Simulation summary

The (11$\bar{3}$) surface plane of Fe$_{2}$CoNi (P2/m) was studied in r²SCAN, where its γ$_{surf}$ equals 2.33 J m⁻².

Within r²SCAN+rVV10, HgTiSe$_{2}$ (P$\bar{3}$m1) is found to have a bulk modulus K of 29 GPa.

MgAl2Te4 (I-4) was studied in r²SCAN+rVV10 with the gap of HSE06, with independent particles, where its k (film, λ = 248 nm) equals 1.88 and its optical constant n of the film at a wavelength of 248 nm equals 3.45.

Within r²SCAN, LuTi$_{2}$B$_{4}$C (R$\bar{3}$m) is found to have a shear modulus μ of 220 GPa and a Young's modulus of 498 GPa.